PBE gives Li-site Hg in Li4SrS2Br2 (P4/mmm) (1/16 substitution) (remark: doubtful) a net spin moment of the cell of 0.334 μB and a largest spin moment on one atom of 0.072 μB.

PBE+U gives O-site F (site 1 of 4) in ZrTiO4 (C2/m) (1/24 substitution) (remark: doubtful) a net spin moment of the cell of 0.009 μB and a largest spin moment on one atom of 0.004 μB.

LDA predicts that N substituting for O (7-fold site) in Cs2RbTaO8 (I-42m) (1 in 16) has a net spin moment of the cell of 1 μB and a largest spin moment on one atom of 0.306 μB.

SCAN predicts that Ga substituting for Cd in CaCdSSe (Pmm2) (25% Ga) (remark: doubtful) has a net spin moment of the cell of 0.185 μB and a largest spin moment on one atom of 0.051 μB.

LDA gives a neutral Ga vacancy (site 2 of 3) in Ga3Al3PSb5 (P3m1) (36-atom cell) (remark: doubtful) a net spin moment of the cell of 0.401 μB and a largest spin moment on one atom of 0.028 μB.

PBEsol gives In-site Cd (site 2 of 3) in ScIn3O6 (R3) (x_Cd = 8.33%) a net spin moment of the cell of 0.998 μB and a largest spin moment on one atom of 0.100 μB.

PBEsol predicts that Ta-site W in M-type LuTaO4 (1/4 substitution) has a net spin moment of the cell of 0.999 μB and a largest spin moment on one atom of 0.693 μB.

PBEsol predicts that P-site S (site 1 of 3) in Al4P3Sb (R3m) (1/12 substitution) (remark: doubtful) has a net spin moment of the cell of 0.334 μB and a largest spin moment on one atom of 0.008 μB.

PBE predicts that a neutral Rb monovacancy in RbKRhF6 (F-43m) (36 atoms per supercell) has a net spin moment of the cell of 4.921 μB and a largest spin moment on one atom of 0.778 μB.

PBE+D2 predicts that C-site N (site 3 of 5) in SnSi4C5 (R3m) (x_N = 6.67%) (remark: doubtful) has a net spin moment of the cell of 0.250 μB and a largest spin moment on one atom of 0.015 μB.

r²SCAN+rVV10 predicts that Si-site Sb in beta-Si3N4 (1/12 substitution) (remark: doubtful) has a net spin moment of the cell of 0.333 μB and a largest spin moment on one atom of 0.070 μB.

PBE gives Ge-site Ga in SnGeSiN4 (Imma) (1/4 substitution) (remark: doubtful: the moment doesn't fit the electron count, so bands are partly filled on this k-mesh) a net spin moment of the cell of 0.701 μB and a largest spin moment on one atom of 0.073 μB.

SCC-DFTB (tight binding) predicts that a neutral monovacancy (site 1 of 3) in open-framework Si (Si24) (Cmcm) (36 atoms per supercell) (remark: doubtful: the moment doesn't fit the electron count, so bands are partly filled on this k-mesh) has a net spin moment of the cell of 0.845 μB and a largest spin moment on one atom of 0.527 μB.

PBE gives a neutral Mo monovacancy in WMoS2Se2 (P3m1) (24 atoms per supercell) a net spin moment of the cell of 0.000 μB and a largest spin moment on one atom of 0.000 μB.

PBEsol predicts that Hf-site Nb (6-fold site) in Sr2Hf7O16 (R-3) (1/7 substitution) has a net spin moment of the cell of 1 μB and a largest spin moment on one atom of 0.642 μB.

r2SCAN predicts that Si-site B in orthorhombic tridymite (SiO2) (C222_1) (1/12 substitution) has a net spin moment of the cell of 1 μB and a largest spin moment on one atom of 0.212 μB.

B3LYP gives Tl-site Pb (next to 6 Br) in Tl3ClBr2 (P-6m2) ((0001) biaxial strain ε∥ = -2.4% (ordered-cell indexing), 1 of 12 sublattice sites) (remark: doubtful: a missing or small moment may come from starting with too little spin, or none) a net spin moment of the cell of 0.000 μB and a largest spin moment on one atom of 0.000 μB.

PBEsol predicts that a neutral Ga monovacancy (site 1 of 5) in In3Ga5N8 (P3m1) (48 atoms per supercell) (remark: doubtful: the moment doesn't fit the electron count, so bands are partly filled on this k-mesh) has a net spin moment of the cell of 2.788 μB and a largest spin moment on one atom of 0.441 μB.

PBE+D3 gives Sn-site In (site 1 of 3) in Sn3GeO8 (P2) (1/6 substitution) a net spin moment of the cell of 1 μB and a largest spin moment on one atom of 0.184 μB.

mBJ predicts that W-site vanadium in double perovskite Sr2NiWO6 (I4/m) (1/4 substitution) has a net spin moment of the cell of 7 μB and a largest spin moment on one atom of 1.670 μB.

PBEsol gives a neutral P monovacancy in AlP (I-4m2) (-2% biaxial strain in the (001) plane, 32-atom supercell) a net spin moment of the cell of 0.926 μB and a largest spin moment on one atom of 0.044 μB.

optB86b-vdW predicts that a neutral Sc monovacancy in ScCl3 (R-3) (+1.5% biaxial strain in the (0001) plane, 32-atom supercell) has a net spin moment of the cell of 3.001 μB and a largest spin moment on one atom of 0.381 μB.

r2SCAN predicts that Al substituting for Sn (site 1 of 2) in HfSn3O8 (Cmmm) (1 in 6) (remark: doubtful: the moment doesn't fit the electron count, so bands are partly filled on this k-mesh) has a net spin moment of the cell of 0.875 μB and a largest spin moment on one atom of 0.129 μB.

PBEsol gives Li substituting for Be in wurtzite BeO (P63mc) (under +2.4% of biaxial strain in the (0001) plane, 12.5% Li) a net spin moment of the cell of 1 μB and a largest spin moment on one atom of 0.149 μB.

LDA gives I-site Te (next to 6 Na) in KNa3I4 (Pm-3m) (1/16 substitution) a net spin moment of the cell of 0.997 μB and a largest spin moment on one atom of 0.356 μB.

r2SCAN gives a neutral Mg antisite on the Si site in chalcopyrite MgSiAs2 (32 atoms per supercell) (remark: doubtful: the moment doesn't fit the electron count, so bands are partly filled on this k-mesh) a net spin moment of the cell of 1.849 μB and a largest spin moment on one atom of 0.130 μB.

PBEsol gives V substituting for Zr (8-fold site) in Zr3GeO8 (I-42m) (1 in 6) (remark: doubtful) a net spin moment of the cell of 1 μB.

PBEsol predicts that a neutral P vacancy in Al3PAs2 (I-4m2) (30-atom cell) has a net spin moment of the cell of 1 μB and a largest spin moment on one atom of 0.044 μB.

r2SCAN gives a neutral Ga monovacancy (site 1 of 4) in InGa2N3 (Cm) (24 atoms per supercell) a net spin moment of the cell of 3 μB and a largest spin moment on one atom of 0.591 μB.

r2SCAN predicts that Ru-site Fe in CaLa2RuO6 (R-3) (1/4 substitution) has a net spin moment of the cell of 8.001 μB and a largest spin moment on one atom of 1.834 μB.

PBEsol predicts that a neutral Bi antisite on the S site in β-KBiS2 (28 atoms per supercell) has a net spin moment of the cell of 0.987 μB and a largest spin moment on one atom of 0.207 μB.

mBJ predicts that a neutral F monovacancy in zhangpeishanite (BaFCl) (24 atoms per supercell) has a net spin moment of the cell of 1 μB and a largest spin moment on one atom of 0.002 μB.